First-principles data

With DFT-LDA, we obtain for MgSn2ZnO4 (space group P4/nmm) a hole mass (harmonic mean over directions) of 0.686 m_e.
Calculations on Co3Ni3Sn4TeS3 (space group Cm) with DFT (PBEsol) yield a calculated band gap of 0.00 eV.
With LAK, we obtain for TaNb2WCo8 (space group R3m) (spins ferromagnetic) a calculated band gap of 0.00 eV.
Calculations on GaAlNP (space group P3m1) (biaxially strained by +2% in the (0001) plane, cell otherwise fixed) with DFT (PBEsol) yield a mean distance to the nearest neighbour of 2.078 Å, a shortest distance from P to its first shell of neighbours of 2.260 Å and a longest distance from P to its first shell of neighbours of 2.400 Å.
Calculations on Ge3SSeTe (space group I4mm) with SCAN yield a calculated band gap of 0.30 eV.
With SevenNet-0 (machine-learned potential), we obtain for Zr3Si3N8 (space group R-3m) an elastic constant C44 of 71.83 GPa.
With DFT (PBE), we obtain for BaLaMn2O6 (space group P4/mmm) (spins alternating (001) planes) a calculated band gap of 0.00 eV.
Calculations on HgSiCS (space group P3m1) with MACE-MPA-0 (machine-learned potential) (remark: doubtful: it relaxed to a cell whose proportions differ from the given one's by over 8%) yield an elastic constant C11 of 91.93 GPa, an elastic constant C12 of 84.12 GPa, an elastic constant C13 of 77.49 GPa, an elastic constant C33 of 87.31 GPa and an elastic constant C44 of -14.60 GPa.
With DFT (PBEsol), we obtain for Ga3Al3N3As2P (space group P31m) a density of states within about 0.4 eV of the Fermi level of 0.120 states/eV per atom.
Calculations on MnCoPdNi (space group Pmm2) (biaxially strained by +3% in the (001) plane) with DFT (PBEsol) (remark: doubtful) yield an energy relative to the unstrained cell of 23.33 meV/atom.
With PW91, we obtain for Ir3MnN (space group Pm-3m) (remark: not the ground state) a net moment of 0.94 μB per atom.
With SevenNet-l3i5 (machine-learned potential), we obtain for Au2CuIn (space group P3m1) a shear modulus (Hill average) of 10.30 GPa, a Young's modulus (Hill average) of 29.79 GPa, an elastic constant C11 of 91.25 GPa, an elastic constant C12 of 82.41 GPa, an elastic constant C13 of 88.32 GPa and an elastic constant C33 of 155.7 GPa.